DFT results

formula  space group  case  method  remark  result
fluorinated monoclinic HfO$_{2}$(001) with 7.6 bridging F per nm²  -  recoil ejection of Hf from the surface, kick 25° from the outward normal at a random open azimuth to the Hf atom, which has 4 Hf-O and 2 Hf-F bonds to the surface and lies 1.13 Å below the highest atom, 1.06 nm² cell at 0 K, one trajectory after a recoil of 30.67 eV, the departing fragment being the kicked atoms with any ligands that hung on them, less any that have broken away  r2SCAN molecular dynamics  may be off, as the trajectory didn't conserve energy well  normal kinetic energy of the departing fragment at 288.87 fs 2.26 eV; normal kinetic energy of the departing fragment at 322.61 fs 2.68 eV; normal kinetic energy of the departing fragment at 375.05 fs 0.04 eV
adsorbate-free Cu(100)  -  surface Cu atom (bonded to 8 Cu, and to Cl of the adsorbate; 0.1 Å above the adsorbate-free surface's top heavy atom; one of 6 alike) beside reacted Si2Cl6 (split into Cl5Si2 (on Cu) and Cl (on Cu)), adsorption density 0.99 nm⁻²  PBEsol ΔSCF on r2SCAN+rVV10 geometries  its lab check passed, but had no case like this; other products may be lower  Cu 2p3/2 BE (vs. E$_{F}$, one-point calibration to experiment) 932.48 eV; Cu 2p3/2 relative binding energy (substrate line set to zero) -0.33 eV
amorphous multicomponent oxide with In, Ga and Zn cations in a mole ratio of 2:1:2  -  O atom (neighbours Ga at 1.89 Å (which has 5 O), Zn at 2.07 Å (3 O), Zn at 2.07 Å (4 O), Zn at 2.12 Å (5 O), Zn at 2.32 Å (4 O); 3.16 Å from the defect) at an O vacancy (charge 0; the missing O was bonded to 1 Ga and 3 Zn; nearest metals Zn at 1.2 Å, Ga at 1.9 Å, Zn at 2.3 Å, Zn at 2.6 Å and Zn at 3.6 Å)  DFT-r2SCAN  not checked against measurements; a learned potential made the glass; with the core hole its sign may differ  initial-state O 1s core-level binding energy shift relative to the O average in the defect-free film 0.06 eV; change in the atom's initial-state O 1s binding energy on introducing the defect 0.41 eV
diffusion of P toward the bulk at the Si/Ti-terminated Ti$_{5}$Si$_{3}$(0001) surface  -  P coverage 2.1 × 10¹⁴ cm⁻², on-surface → subsurface (to 2.15 Å depth), lowest-energy site for each  RPBE + harmonic transition-state theory on rescaled rev-vdW-DF2 geometries and vibrations  not checked against measurements  log₁₀(k/s⁻¹) at 200 °C -11.5; log₁₀(k/s⁻¹) at 300 °C -7.3; log₁₀(k/s⁻¹) at 400 °C -4.4
trigonal Ni$_{2}$Al$_{3}$  P-3m1  Cl$_{\mathrm{i}}$, at 1 bar Cl$_{2}$, assuming no compound formation  RPBE on rescaled r2SCAN geometries  not checked against measurements; the lowest interstitial has a host atom off its site, which may take a high barrier to reach; in the undisturbed crystal it would dissolve less, bind to vacancies much more strongly and perhaps move faster  log₁₀ solubility of Cl (Cl/host atomic ratio) at 100 °C -31.9; log₁₀ solubility of Cl (Cl/host atomic ratio) at 400 °C -19.4; log₁₀ solubility of Cl (Cl/host atomic ratio) at 800 °C -13.5
unsupported (100) nanosheet of 6 cation layers taken from the θ polymorph of Al$_{2}$O$_{3}$ (C2/m)  -  Miller-indexed on a 11.8 × 2.9 × 5.6 Å cell, 2×1 surface supercell, 1 × (1 O → 2 Cl) on each face per 33 Å² cell  r2SCAN+rVV10  not checked against measurements  interlayer relaxation between cation layers 1 and 2 relative to the bulk (numbered from the surface, averaged over both faces) 2.1 %; interlayer relaxation between cation layers 2 and 3 relative to the bulk (numbered from the surface, averaged over both faces) -0.1 %; interlayer relaxation between cation layers 3 and 4 relative to the bulk (numbered from the surface, averaged over both faces) 0.0 %
clean Ge(001)-2x1  -  reaction AsH2C(CH3)3(g) → AsHC(CH3)3* + H* (dissociative adsorption; AsHC(CH3)3 goes to the Ge atom and H to the Sn atom) at the two atoms of one dimer (bare Ge and bare Sn), 2.56 nm² supercell  RPBE//r2SCAN+rVV10  r2SCAN+rVV10 missed its lab check on barriers  E$_{a}$ (relative to the adsorbed state) 0.89 eV; energy of the transition state above the separated reactants 0.59 eV; activation energy of the reverse reaction 0.83 eV
wurtzite AlN  P63mc  Sb on N's site, net spin 0 μB at charge +4 and 1 μB at charge +3, in a metastable form at charge +3  HISS  one charge is never the lowest (negative U); the spin is unsure; a lower electronic state was found; an unsure charge correction; such barriers missed their lab check, and real ones can be far lower  classical barrier for hole capture at charge state +3 (configuration-coordinate diagram) 0.02 eV; E$_{b}$ (Marcus), hole capture, q = +3 0.05 eV
O vacancy in the vicinity of the a-Al$_{2}$O$_{3}$/a-HfO$_{2}$ interface  -  3.0 Å into the a-HfO$_{2}$ layer from interface 1, bonded to 3 Hf, E$_{F}$ at E$_{V}$(a-HfO$_{2}$), reference: O$_{2}$ molecules  DFT-HSE06  one site in one model; not converged with the cell's size; a lower structure may be missing; not checked against measurements  formation energy of the +2 charge state -1.95 eV
atomic Cl adsorbed on Si-terminated TaSi2(10-12) precovered with 7.9 Br per nm²  -  1.53 nm² cell  r2SCAN+rVV10//rev-vdW-DF2  the same calculation in rev-vdW-DF2 missed its lab check on clean surfaces; the surface itself rearranges; the layer rearranges into a lower form than its reference; may include a further rebuilding of the surface  energy of adsorption (negative = exothermic) -2.80 eV; adsorption energy difference from the bare surface (positive if weaker) 0.92 eV
rhombohedral Pb$_{2}$ZrTiO$_{6}$  R3m  Fe$_{\mathrm{Zr}}$, atoms exchanged with reservoirs of the pure elements  DFT-HSE06  a hybrid suits this metal reservoir poorly; not checked against measurements  E$_{f}$(q = -4, E$_{F}$ = E$_{VBM}$) 16.73 eV
tetragonal TiAlN$_{2}$  I4$_{1}$/amd  bound Cl–vacancy pair, with the vacancy on the Ti site,  DFT-r2SCAN  not checked against measurements; the small cell strains the interstitial, raising its energy; the lone vacancy reconstructs, with one Al atom moved from its own site to a site of Ti  log10 of the vacancy concentration per host atom required to trap 50% of the Cl at 100 °C -22.6; log10 of the vacancy concentration per host atom required to trap 50% of the Cl at 400 °C -12.3; log10 of the vacancy concentration per host atom required to trap 50% of the Cl at 800 °C -7.6
isolated Ta adatom on the bare RuAl(110) surface  -  -  rev-vdW-DF2  the same calculation in r2SCAN+rVV10 missed its lab check on barriers  adatom migration barrier for hopping in the most favorable direction 1.710 eV
H interstitial in 1:1:1 (In:Sn:Zn) amorphous In-Sn-Zn oxide  -  mean of the samples  DFT-r2SCAN  a learned potential made the glass; not checked against measurements; the RPA puts such levels lower in energy  charge transition level ε(+1/-1) below the CBM using the lowest-energy site of each charge state (-1 state restricted to the hydride) -1.35 eV
copper interstitial near the heterointerface of an amorphous HfO$_{2}$ film on amorphous In$_{3}$GaZn$_{2}$O$_{8}$  -  0.5 Å into the amorphous In3GaZn2O8 from interface 2, bonded to 4 O + 1 Zn at charge +3, bonded to 2 O + 1 Zn at charge +1, Fermi level at the VBM of amorphous In3GaZn2O8, against fcc Cu  DFT-HSE06  one site in one model; includes a wider rearrangement of the stack; a hybrid's energy for a metal is a doubtful reference; not checked against measurements  formation energy of the +2 charge state -3.55 eV; formation energy of the +1 charge state -1.26 eV
rhombohedral ZnInGaO$_{4}$  R3m  Ce$_{\mathrm{Ga}}$, ordered structure, charge state +1, phonon-carrier scattering neglected, defect concentration 1×10²⁰ cm⁻³, directionally averaged  HSE06 (partly with r2SCAN force constants) + T-matrix and Boltzmann transport  the same calculation in r2SCAN missed its lab check on dopants that give free carriers; the defect's scattering is probably a little low; the real, disordered material conducts heat much less well  phonon thermal conductivity at room temperature with mean free paths limited to 20 nm by boundary scattering 4.97 W/(m·K); phonon thermal conductivity at room temperature with mean free paths limited to 100 nm by boundary scattering 8.23 W/(m·K); phonon thermal conductivity at room temperature with mean free paths limited to 1000 nm by boundary scattering 13.6 W/(m·K)
adsorbate-free anatase TiO$_{2}$(101)  -  ordered monolayer of the sulfonic acid C10H5F17O3S (R-SO3H → RSO3* + H*, R = 1H,1H,2H,2H-perfluorodecyl, H* on a surface anion), molecules packed at 3.45 per nm², 2 to a cell  rev-vdW-DF2  this kind of calculation missed its lab check; such changes were mostly too negative  Φ$_{coated}$ − Φ$_{uncoated}$ (step in E$_{vac}$ at zero band bending) 0.52 eV
protolytic elimination of HCl from BCl$_{3}$ + (CH$_{3}$)$_{3}$CNH$_{2}$ to form BCl$_{2}$NHC(CH$_{3}$)$_{3}$ in the gas phase  -  -  transition-state theory with Eckart tunneling on ωB97M-V//ωB97X-D3(BJ)  this method missed its lab check on rates  high-pressure-limit log₁₀(reaction efficiency per collision) at 100 °C -5.9; high-pressure-limit log₁₀(reaction efficiency per collision) at 200 °C -5.8; high-pressure-limit log₁₀(reaction efficiency per collision) at 300 °C -5.8; high-pressure-limit log₁₀(reaction efficiency per collision) at 400 °C -5.7
capacitor stack at 0 V (film: wurtzite AlN (0001), both electrodes: Ru (0001))  -  8 cation planes thick, hcp Ru strained to fit the film, abrupt single-domain model, with 1/3 N removed for each outermost cation at its top interface  TASK on r2SCAN+rVV10 geometries  not checked against measurements  difference in average electron barrier height of the two interfaces (polarization up minus down) -1.18 eV
Sb interstitial in a-Ni$_{55}$W$_{45}$  -  inserted into the largest voids, then relaxed, average over sites  DFT-r2SCAN  a learned potential made the glass  q$_{Bader}$(Sb) at the lowest-barrier saddle point -0.06 e; volume enclosed by the zero-flux surfaces around Sb at the lowest-barrier hop's saddle point 17.8 Å³; Sb magnetic moment at the saddle point of the easiest hop 0 μ_B; nearest-neighbour distance of Sb at the saddle point of the lowest-barrier hop 2.40 Å
reaction (Cp)* → cyclo[CCHCHCHCH]* + H* on Al/Cu-terminated θ-CuAl2(101)  -  -  rev-vdW-DF2  not checked against measurements  energy of reaction with all species adsorbed separately 0.30 eV
cubic AlAs  F-43m  As substituting for Al at the Al-core 60° perfect dislocation, Burgers vector 1/2⟨110⟩, line along ⟨110⟩, glide plane (111), core structure: glide set, with a 5/7 ring and a single period, one defect per 16.1 Å of line  DFT-r2SCAN  -  d$_{NN}$(As) at the dislocation core, q = 0 2.42 Å; Löwdin atomic charge of As at the dislocation core (defect charge state 0) 0.00 e; separation between the most favourable binding site and the centre of the dislocation core in charge state 0 1.0 Å; excess Voronoi volume, in the undecorated dislocation core, of the lowest-energy site for defect charge 0 18.6 %
Si3Ge (P-4m2) with Mg on 2.08% of the Si sites (7.5×10²⁰ cm⁻³)  -  ordered alloy, periodic array of neutral dopants, site beside 2 Si and 2 Ge, at the undoped r2SCAN lattice, site symmetry mm2, no spin-orbit coupling  HSE06 on r2SCAN geometries  not checked against measurements; unreliable, as the coarse k-mesh may polarize the carriers falsely; its carriers are neither clearly free nor bound  mag. moment/dopant 0.80 μ_B; magnetic moment of the magnesium atom 0.02 μ_B; contribution of Mg's neighbours to the magnetic moment 0.20 μ_B
•N≡Ga2Al dangling bond with the N replaced by Se, near the interface of SiO$_{2}$ on polar-face Al$_{0.25}$Ga$_{0.75}$N  -  1.1 Å from the SiO$_{2}$/N-face Al$_{0.25}$Ga$_{0.75}$N(000-1) interface (interface 2), on the Al$_{0.25}$Ga$_{0.75}$N side  DFT-r2SCAN  one site in one model; shallow levels aren't counted; a charge that is stable in HSE06 wasn't tried in r2SCAN  stable charge from the valence band maximum to the conduction band minimum of Al$_{0.25}$Ga$_{0.75}$N 0.00 e
MoOCl$_{4}$* dissociation to MoOCl$_{3}$* + Cl* on Al/Mo(321) with 5.4 Al atoms/nm²  -  supercell area of 1.11 nm²  harmonic transition-state theory on optB88-vdW//rev-vdW-DF2  the same calculation in rev-vdW-DF2 missed its lab check on clean surfaces' barriers; may be too fast, as any rise to the separated fragments isn't counted  log10 of the reaction probability per incident gas molecule at 300 °C 0.0
amorphous multicomponent oxide with In, Ga and Zn cations in a mole ratio of 1:4:1  -  O atom (bonded to 3 Ga; 3.41 Å from the defect) at an O vacancy holding one H (charge -1; as H on metal; the missing O was bonded to 3 Ga; nearest metals Ga at 1.7 Å, Ga at 1.7 Å, Ga at 1.7 Å, Ga at 3.5 Å and Ga at 3.7 Å)  HSE06 on r2SCAN geometries  such values missed their lab check; a learned potential made the glass; metals trap two of the electrons, and in HSE06 such forms are almost never as stable as charge +1  ¹⁷O quadrupole coupling constant (C_Q) -4.46 MHz
orthorhombic MoN  Pnma  vacancy-mediated Zn diffusion, replacing molybdenum, paired with a molybdenum vacancy, axes b < c < a, rich limits from the pure elements or spontaneous vacancy formation, competing compounds not considered  optB86b-vdW on r2SCAN geometries  the same calculation in r2SCAN missed its lab check; the perfect host can distort, which makes this less sure; a structure wasn't relaxed in its final electronic state; diffusion in real samples may be far faster  Mo-rich activation energy for diffusion via equilibrium vacancies 3.98 eV; N-rich activation energy for diffusion via equilibrium vacancies 2.91 eV
SiO$_{2}$/4H-SiC(1-100)  -  O atom (bonded to 2 Si at 1.60 to 1.61 Å with an angle of 155°; 5.3 Å from the defect's centre; 6.1 Å into the amorphous SiO2 from the other interface) at an O vacancy (charge +1; spin moment 1 μB; 4.6 Å into the amorphous SiO2 from the interface) in a stack  PBEsol ΔSCF on HSE06 geometries  atoms' shifts narrowly missed their lab check; one small model of the interface; atoms move off their sites  O 1s core-level shift in the initial-state approximation, relative to the average for atoms inside the amorphous SiO$_{2}$ in the absence of the defect 0.07 eV; core-hole screening part of the oxygen 1s XPS peak shift from the mean position inside the defect-free amorphous SiO$_{2}$ layer 0.09 eV
Nb interstitial in a-NbN  -  inserted into the largest voids, then relaxed, average over sites  DFT-r2SCAN  a learned potential made the glass  q$_{Bader}$(Nb) at the lowest-barrier saddle point 1.44 e; volume enclosed by the zero-flux surfaces around Nb at the lowest-barrier hop's saddle point 14.1 Å³; Nb magnetic moment at the saddle point of the easiest hop 0 μ_B; nearest-neighbour distance of Nb at the saddle point of the lowest-barrier hop 2.00 Å
Al(CH$_{3}$)$_{3}$ on the Al/Co-terminated (110) surface of CoAl at an initial CO coverage of 6.6 nm⁻²  -  supercell area of 0.91 nm²  rev-vdW-DF2  this method missed its lab check on clean surfaces; an adsorbed state may be short-lived; it may split as it lands; it binds differently on the clean surface  adsorption energy difference from the bare surface (positive if weaker) 0.69 eV
amorphous In-Ga oxide (In:Ga = 2:1)  -  O atom (bonded to 1 In and 3 Ga; 3.35 Å from the defect) at interstitial H (charge -1; as H on metal; nearest metals In at 1.7 Å, In at 2.7 Å, In at 2.9 Å, In at 3.3 Å and In at 3.4 Å)  DFT-r2SCAN  such values missed their lab check; a learned potential made the glass; usually not the lowest form at this charge; includes a lasting rearrangement of the glass  ¹⁷O quadrupole coupling constant (C_Q) 3.09 MHz; asymmetry parameter η of the electric field gradient tensor 0.73
an adatom of F on the Se face on free-standing monolayer WSSe (Janus 2H)  -  -  rev-vdW-DF2  -  equilibrium charge state at midgap -1 e